{"formula": "Co substituting for Cu at the Σ5 (310)[001] symmetric tilt grain boundary in θ-CuAl2", "case": "1.1 solute atoms per nm²", "xc": "DFT (PBEsol)", "remark": "not checked against measurements; may include another fault beside the boundary", "segregation energy from the same sort of site in bulk CuAl2 (negative if bound) (most stable site) [eV]": -0.09}